formula; case; functional; remark; core-level F 1s binding energy (from the vacuum level of the adsorbate-free surface, calibrated to one measured line) [eV]
fluorinated monoclinic HfO2(-111), with 18.3 F per nm²; "surface F atom (bonded to Hf; 0.5 Å below the adsorbate-free surface's top heavy atom) beside intact adsorbed HF, coverage 0.76 per nm²"; HSE06 ΔSCF on r2SCAN+rVV10 geometries; "its lab check passed, but had no case like this; the surface is metastable, as it has a lower form; a bond of the surface opens"; 691.18